First-principles data

O vacancy (V_O) in an MIM stack of monoclinic HfO2(010) with TiN(001) electrodes, 7.5 more O atoms/nm², 4.4 Å from the electrode's outer plane at interface 2, in the monoclinic HfO2, at a site bonded to 3 Hf, 9.4×10¹³ per cm² | HSE06 (remark: one site in one model; far spins add noise; not checked against measurements) | formation energy at the metal gate Fermi level, chemical potential from O2 molecules: 4.67 eV | energy change for transferring the O from this site into the electrode in place of an inner N, which shifts towards or into the interface (negative when favourable): 4.09 eV | energy change on transferring O from this site to a pre-existing N vacancy in the gate metal (negative if favorable): -0.08 eV | energy cost of taking O from this site to the nearer interface (negative = energy gain): 2.40 eV
O vacancy in an a-HfO2 stack contacted on both sides by Ti3AlC(001) electrodes, 7.4 Å from the electrode's outer plane at interface 2, in the amorphous HfO2, at a site bonded to 3 Hf, 7.2×10¹³ per cm² | r2SCAN (remark: one site in one model; not checked against measurements) | formation energy at the metal gate Fermi level, chemical potential from O2 molecules: 6.34 eV | reaction energy for O scavenging from this site by the electrode, interstitial incorporation in its interior (negative = exothermic): 1.98 eV | energy change on transferring O from this site to a pre-existing C vacancy in the gate metal (negative if favorable): 0.48 eV | energy cost of taking O from this site to the nearer interface (negative = energy gain): 0.86 eV
O on N's site in a stack of amorphous ZrO2 between TiN(001) electrodes with 5.2 more O per nm², 4.3 Å inside the electrode from interface 1, at a site bonded to 6 Ti, 8.6×10¹³ per cm² | HSE06 (remark: one site in one model; not checked against measurements) | E_f at the electrode's EF (O2 and N2 molecule references): -1.44 eV
oxygen monovacancy in a TiN(111)/Hf0.5Zr0.5O2 (orthorhombic)/TiN(111) trilayer containing 5.6 surplus O atoms per nm², 1.3 Å from the electrode's outer plane at interface 2, at a site bonded to 3 Ti + 1 Zr, 6.3×10¹³ per cm² | PBEsol (remark: one site in one model; not checked against measurements) | formation energy at the metal gate Fermi level, chemical potential from O2 molecules: 5.41 eV | reaction energy for O scavenging from this site by the electrode, interstitial incorporation in its interior (negative = exothermic): 6.50 eV | energy change on transferring O from this site to a pre-existing N vacancy in the gate metal (negative if favorable): 0.83 eV | energy cost of taking O from this site to the nearer interface (negative = energy gain): 1.79 eV
interstitial O in the stack Ru(0001)/amorphous SiO2/Ru(0001), with 1.1 additional O/nm², 9.4 Å from the electrode's outer plane at interface 1, in the amorphous SiO2, 10.5×10¹³ per cm² | r2SCAN (remark: one site in one model; a lone defect's would differ; only one void was searched; not checked against measurements) | formation energy at the metal gate Fermi level, chemical potential from O2 molecules: 0.98 eV